[HSE06-D3(BJ)//r2SCAN+rVV10] a-SiO2 with a free-OH surface coverage of 1.4 groups/nm², etch step (*O)2SiF2 + Cl2(g) → (*O)SiClF2 + *OCl (Cl2 breaking the Si-O back bond; once the site has reacted with 1 HF), at the Si that starts bonded to F at 1.58, F at 1.58, O at 1.59 and O at 1.61 Å, whose 1.61 Å bond breaks, 1.45 nm² cell (remark: one patch of a glass that a learned potential made; one site of one small amorphous model; other bonds change too; the surface is metastable, as it has a lower form): calculated energy gap Eg of the thin slab with its surface states at the transition state = 4.46 eV, calculated bandgap of the thin slab with surface states in the adsorbed-product configuration = 5.49 eV